DFT results

DFT-HSE06 run on gallium nitride (GaN), Cd_Ga–Ga_i center, lowest formation energy configuration for each q (remark: not checked against measurements) finished: minimum principal component of the elastic dipole tensor, charge state +2, Fermi level at the valence band maximum (positive for expansion) = 24.7 eV, intermediate principal value of the elastic dipole tensor (positive = expansive) for charge state +2, Fermi level at the VBM = 26.2 eV, largest eigenvalue of the defect force-dipole tensor at charge +2, with the Fermi level at the valence band edge (positive when the defect expands the lattice) = 28.4 eV
DFT-HSE06 run on θ-Al2O3, Ca_Al–Va_Al center, ground-state configuration along the migration path (remark: depends on the cell's size; a rival form or path lies close; not checked against measurements) finished: minimum principal component of the elastic dipole tensor, charge state -4, Fermi level at the valence band maximum (positive for expansion) = -2.1 eV, intermediate principal value of the elastic dipole tensor (positive = expansive) for charge state -4, Fermi level at the VBM = 17.6 eV, largest eigenvalue of the defect force-dipole tensor at charge -4, with the Fermi level at the valence band edge (positive when the defect expands the lattice) = 36.5 eV
DFT-PBEsol run on monoclinic ZrO2, Co_i, ground-state configuration along the migration path (remark: a rival form or path lies close; the supercell may bias an open shell's anisotropy; not checked against measurements) finished: minimum principal component of the elastic dipole tensor, charge state +3, Fermi level at the valence band maximum (positive for expansion) = 0.2 eV, intermediate principal value of the elastic dipole tensor (positive = expansive) for charge state +3, Fermi level at the VBM = 6.6 eV, largest eigenvalue of the defect force-dipole tensor at charge +3, with the Fermi level at the valence band edge (positive when the defect expands the lattice) = 13.1 eV
DD-r2SCAN run on A-type La2O3, N_O–Zr_La center, lowest formation energy configuration for each q (remark: not checked against measurements) finished: minimum principal component of the elastic dipole tensor for q = 0 (positive = expansive) = -5.1 eV, middle principal value of the elastic dipole tensor P_ij at q = 0 (positive = expands the crystal) = -5.1 eV, largest principal value of the elastic dipole tensor in charge state 0 (positive for lattice expansion) = -1.5 eV
DFT-HSE06 run on rutile GeO2 in P4_2/mnm, #136, Al_Ge–Al_Ge center, lowest formation energy configuration for each q (remark: the supercell may bias an open shell's anisotropy; not checked against measurements) finished: minimum principal component of the elastic dipole tensor, charge state -1, Fermi level at the valence band maximum (positive for expansion) = -3.9 eV, intermediate principal value of the elastic dipole tensor (positive = expansive) for charge state -1, Fermi level at the VBM = -0.4 eV, largest eigenvalue of the defect force-dipole tensor at charge -1, with the Fermi level at the valence band edge (positive when the defect expands the lattice) = 3.9 eV
DFT-r2SCAN run on zinc-blende ZnS, S_Zn, lowest formation energy configuration for each q (remark: not checked against measurements) finished: minimum principal component of the elastic dipole tensor for q = 0 (positive = expansive) = 2.8 eV, middle principal value of the elastic dipole tensor P_ij at q = 0 (positive = expands the crystal) = 2.8 eV, largest principal value of the elastic dipole tensor in charge state 0 (positive for lattice expansion) = 7.9 eV
DFT-PBEsol run on c-BN, As_i, ground-state configuration along the migration path (remark: a rival form or path lies close; not checked against measurements) finished: minimum principal component of the elastic dipole tensor, charge state -1, Fermi level at the valence band maximum (positive for expansion) = 44.2 eV, intermediate principal value of the elastic dipole tensor (positive = expansive) for charge state -1, Fermi level at the VBM = 49.0 eV, largest eigenvalue of the defect force-dipole tensor at charge -1, with the Fermi level at the valence band edge (positive when the defect expands the lattice) = 78.7 eV
DFT-HSE06 run on Ge, Al_Ge–Sb_Ge center, lowest formation energy configuration for each q finished: minimum principal component of the elastic dipole tensor for q = 0 (positive = expansive) = 5.6 eV, middle principal value of the elastic dipole tensor P_ij at q = 0 (positive = expands the crystal) = 6.2 eV, largest principal value of the elastic dipole tensor in charge state 0 (positive for lattice expansion) = 6.2 eV
DFT-HSE06 run on m-HfO2, N_O–N_O center, lowest formation energy configuration for each q (remark: not checked against measurements) finished: minimum principal component of the elastic dipole tensor, charge state +4, Fermi level at the valence band maximum (positive for expansion) = 4.6 eV, intermediate principal value of the elastic dipole tensor (positive = expansive) for charge state +4, Fermi level at the VBM = 16.1 eV, largest eigenvalue of the defect force-dipole tensor at charge +4, with the Fermi level at the valence band edge (positive when the defect expands the lattice) = 20.2 eV
DFT-r2SCAN run on cubic Y2O3, Al_Y–N_O center, lowest formation energy configuration for each q (remark: the supercell may bias an open shell's anisotropy; not checked against measurements) finished: minimum principal component of the elastic dipole tensor, charge state +2, Fermi level at the valence band maximum (positive for expansion) = -11.0 eV, intermediate principal value of the elastic dipole tensor (positive = expansive) for charge state +2, Fermi level at the VBM = -3.2 eV, largest eigenvalue of the defect force-dipole tensor at charge +2, with the Fermi level at the valence band edge (positive when the defect expands the lattice) = 3.1 eV
DFT-HSE06 run on gallium arsenide (GaAs), Be_Ga–Sn_Ga center, lowest formation energy configuration for each q finished: minimum principal component of the elastic dipole tensor for q = 0 (positive = expansive) = -1.2 eV, middle principal value of the elastic dipole tensor P_ij at q = 0 (positive = expands the crystal) = -1.2 eV, largest principal value of the elastic dipole tensor in charge state 0 (positive for lattice expansion) = -1.1 eV
DD-r2SCAN run on bixbyite In2O3 in Ia-3, #206, Ga_In–N_O center, lowest formation energy configuration for each q (remark: the supercell may bias an open shell's anisotropy; not checked against measurements) finished: minimum principal component of the elastic dipole tensor for q = 0 (positive = expansive) = -8.4 eV, middle principal value of the elastic dipole tensor P_ij at q = 0 (positive = expands the crystal) = -7.2 eV, largest principal value of the elastic dipole tensor in charge state 0 (positive for lattice expansion) = -3.9 eV
DFT-r2SCAN run on 4H-SiC in P6_3mc, #186, C_i–F_i center, lowest formation energy configuration for each q (remark: not checked against measurements) finished: minimum principal component of the elastic dipole tensor, charge state -3, Fermi level at the valence band maximum (positive for expansion) = 13.6 eV, intermediate principal value of the elastic dipole tensor (positive = expansive) for charge state -3, Fermi level at the VBM = 29.6 eV, largest eigenvalue of the defect force-dipole tensor at charge -3, with the Fermi level at the valence band edge (positive when the defect expands the lattice) = 44.6 eV
DFT-r2SCAN run on β-Ga2O3, Ca_Ga–Li_Ga center, lowest formation energy configuration for each q (remark: the supercell may bias an open shell's anisotropy; not checked against measurements) finished: minimum principal component of the elastic dipole tensor for q = 0 (positive = expansive) = 6.7 eV, middle principal value of the elastic dipole tensor P_ij at q = 0 (positive = expands the crystal) = 16.6 eV, largest principal value of the elastic dipole tensor in charge state 0 (positive for lattice expansion) = 19.6 eV
DFT-r2SCAN run on zircon-type HfSiO4, Br_i, ground-state configuration along the migration path (remark: a rival form or path lies close; not checked against measurements) finished: minimum principal component of the elastic dipole tensor, charge state +1, Fermi level at the valence band maximum (positive for expansion) = 9.8 eV, intermediate principal value of the elastic dipole tensor (positive = expansive) for charge state +1, Fermi level at the VBM = 25.4 eV, largest eigenvalue of the defect force-dipole tensor at charge +1, with the Fermi level at the valence band edge (positive when the defect expands the lattice) = 28.4 eV
DFT-HSE06 run on aluminum nitride (AlN), Hf_Al–S_N center, lowest formation energy configuration for each q (remark: not checked against measurements) finished: minimum principal component of the elastic dipole tensor, charge state +1, Fermi level at the valence band maximum (positive for expansion) = 25.1 eV, intermediate principal value of the elastic dipole tensor (positive = expansive) for charge state +1, Fermi level at the VBM = 27.9 eV, largest eigenvalue of the defect force-dipole tensor at charge +1, with the Fermi level at the valence band edge (positive when the defect expands the lattice) = 28.4 eV
DFT-HSE06 run on wurtzite BeO in P6_3mc, #186, F_i, ground-state configuration along the migration path (remark: a rival form or path lies close; not checked against measurements) finished: minimum principal component of the elastic dipole tensor, charge state +1, Fermi level at the valence band maximum (positive for expansion) = 11.0 eV, intermediate principal value of the elastic dipole tensor (positive = expansive) for charge state +1, Fermi level at the VBM = 14.6 eV, largest eigenvalue of the defect force-dipole tensor at charge +1, with the Fermi level at the valence band edge (positive when the defect expands the lattice) = 28.0 eV
HSEsol run on alpha-quartz SiO2 in P3221, Mg on Si's site next to interstitial Na, in its lowest form at each charge (remark: not checked against measurements) finished: minimum principal component of the elastic dipole tensor, charge state -1, Fermi level at the valence band maximum (positive for expansion) = 2.2 eV, intermediate principal value of the elastic dipole tensor (positive = expansive) for charge state -1, Fermi level at the VBM = 4.2 eV, largest eigenvalue of the defect force-dipole tensor at charge -1, with the Fermi level at the valence band edge (positive when the defect expands the lattice) = 13.1 eV
DFT-HSE06 run on β-Si3N4, Al_Si–Si_N center, lowest formation energy configuration for each q (remark: the pair may not be bound; not checked against measurements) finished: minimum principal component of the elastic dipole tensor for q = 0 (positive = expansive) = 13.1 eV, middle principal value of the elastic dipole tensor P_ij at q = 0 (positive = expands the crystal) = 35.9 eV, largest principal value of the elastic dipole tensor in charge state 0 (positive for lattice expansion) = 40.5 eV
DD-r2SCAN run on bixbyite Sc2O3, Zr_Sc–Zr_Sc center, lowest formation energy configuration for each q (remark: not checked against measurements) finished: minimum principal component of the elastic dipole tensor for q = 0 (positive = expansive) = 5.4 eV, middle principal value of the elastic dipole tensor P_ij at q = 0 (positive = expands the crystal) = 6.6 eV, largest principal value of the elastic dipole tensor in charge state 0 (positive for lattice expansion) = 9.3 eV
DD-r2SCAN run on CuAu-I ordered InGaAs2 in P-4m2, #115, Cd_Ga, ordered alloy, ground-state structure in each charge state (remark: not checked against measurements) finished: minimum principal component of the elastic dipole tensor, charge state -1, Fermi level at the valence band maximum (positive for expansion) = 3.6 eV, intermediate principal value of the elastic dipole tensor (positive = expansive) for charge state -1, Fermi level at the VBM = 3.6 eV, largest eigenvalue of the defect force-dipole tensor at charge -1, with the Fermi level at the valence band edge (positive when the defect expands the lattice) = 5.2 eV
DD-r2SCAN run on rutile SnO2, Nb_Sn–Zn_Sn center, lowest formation energy configuration for each q (remark: not checked against measurements) finished: minimum principal component of the elastic dipole tensor, charge state -1, Fermi level at the valence band maximum (positive for expansion) = -2.6 eV, intermediate principal value of the elastic dipole tensor (positive = expansive) for charge state -1, Fermi level at the VBM = -1.5 eV, largest eigenvalue of the defect force-dipole tensor at charge -1, with the Fermi level at the valence band edge (positive when the defect expands the lattice) = 2.7 eV
DD-r2SCAN run on HfZrO4 in Pc, C on O's site next to La on Zr's site, an ordered alloy, in its lowest form at each charge (remark: not checked against measurements) finished: minimum principal component of the elastic dipole tensor, charge state +1, Fermi level at the valence band maximum (positive for expansion) = 11.1 eV, intermediate principal value of the elastic dipole tensor (positive = expansive) for charge state +1, Fermi level at the VBM = 18.3 eV, largest eigenvalue of the defect force-dipole tensor at charge +1, with the Fermi level at the valence band edge (positive when the defect expands the lattice) = 36.7 eV
DFT-r2SCAN run on indium phosphide (InP), P_In–P_In center, lowest formation energy configuration for each q finished: minimum principal component of the elastic dipole tensor for q = 0 (positive = expansive) = -19.6 eV, middle principal value of the elastic dipole tensor P_ij at q = 0 (positive = expands the crystal) = -10.6 eV, largest principal value of the elastic dipole tensor in charge state 0 (positive for lattice expansion) = -0.9 eV